DFT results

| formula | symmetry | system | functional | result |
|---|---|---|---|---|
| Pb3SnSe2Te2 | R3m | neutral Te vacancy (next to 6 Pb), 32-atom cell | hybrid DFT (HSE06) | calculated largest energy gap near the Fermi level 0.469 eV; calculated ε(lowest unoccupied) − ε(highest occupied) 0.469 eV |
| rhombohedral MnC₂O₆ | R-3 | sheet, 2-layer slab | PBEsol+DMFT | largest long-lived d-shell local moment in the paramagnetic state 2.978 μB; max. instantaneous d moment 3.173 μB |
| tetragonal La₂Rh₄Ga₃Al | P-4m2 | neutral Al-on-Rh antisite (Al(Rh)) (site 1 of 3), 30-atom host supercell, chemical potentials taken from the elemental phases | r2SCAN+D3(BJ)-ATM | formation energy 1.24 eV |
| tetragonal ScNi₄As₂ | P4₂/mnm | - | DFT (r2SCAN) | cell volume per atom 13.2 Å^3/atom |